DFT results

compound & space group & case & method & bulk elastic modulus [GPa] & lab value \\
\hline
Gd-Ag-Au-In compound Gd$_5$Ag$_2$Au$_8$In$_5$ & I4/mmm & - & r²SCAN & 94 & - \\
barium lanthanum uranium oxide Ba$_2$LaUO$_6$ & P2$_1$/c & - & r²SCAN & 116 & - \\
NaNO3 & P-1 & - & r²SCAN & 21 & NaNO3 (R-3c): bulk modulus = 26.2 GPa \\
Ca(O2)2 & C2/m & - & r²SCAN & 71 & - \\
Ba-Cd-Pb compound Ba$_2$CdPb & Fm-3m & - & r²SCAN & 26 & - \\
Zr-Co compound Zr$_3$Co & Cmcm & without spin polarization & r²SCAN & 101 & - \\
sodium barium cadmium phosphide Na$_2$BaCdP$_2$ & Pmc2$_1$ & - & r2SCAN+rVV10 & 39 & - \\
AlOBr & Pmmn & - & r2SCAN+rVV10 & 54 & - \\
thallium barium selenide Tl$_2$Ba$_2$Se$_3$ & R-3m & - & r2SCAN+rVV10 & 31 & - \\
KPF$_6$ & R-3 & - & r2SCAN+rVV10 & 28 & KPF6 (phase not stated): bulk modulus = 15 GPa \\
Nb-Ni-Ir-Pt compound Nb$_3$Ni$_4$IrPt$_2$ & C2/m & - & r²SCAN & 243 & - \\
Ni-Cu-Zn compound Ni$_2$CuZn & P4/mmm & - & r²SCAN & 184 & - \\